the reaction Ni(acac)2(g) + 1/2 Si2H6(g) → NiSi(s) + 2 Hacac(g) + 1/2 H2(g) (Hacac: acetylacetone (enol), acac: acetylacetonate) was studied in CCSD(T) with measured sublimation enthalpies and rev-vdW-DF2's formation energy of the solid, where its enthalpy of reaction at 298 K equals -1.51 eV.

Within HSE06-D3(BJ)//r2SCAN+rVV10, the reaction Al(dmae)* + 2 F* → Al vacancy + AlF2(dmae)(g) (dmae = 2-dimethylaminoethoxide) at a top Al atom (originally bonded to 5 F) on surface site with coordination number 5 on α-AlF3(01-12) (periodic surface cell, 1.92 nm² in area) (remark: not checked against measurements) is found to have an etch product desorption energy of 5.23 eV.

Within r²SCAN, interstitial H near the interface of HfO2/SiO2 on Si(001) (0.5 Å into the amorphous SiO2 from interface 4, the lower (001) face of Si against SiO2, bonded to 1 O at charge +1, bonded to 1 Si at charge -1) (remark: one site in one model; shallow levels aren't counted; its depth differs with its charge) is found to have a ground-state charge state in the p-type limit (E_F at the Si VBM) of 1 e and an equilibrium defect charge for the Fermi level at E_C of Si of -1 e.

The reaction Zr(THF)* + 4 F* → Zr vacancy + ZrF4(THF)(g) at a top Zr atom (originally bonded to 6 F; already out on the surface, 6.4 Å from its lattice site) on fluorinated (-111) facet of m-ZrO2 carrying 18.0 F per square nanometre (reconstructed surface, 1.33 nm² cell) was studied in RPBE//r2SCAN+rVV10 (remark: not checked against measurements; includes a rearrangement of the surface; the surface has many rebuilt forms, and lower ones may exist; the surface is metastable, as it has a lower form), where its etch product desorption energy equals 0.46 eV.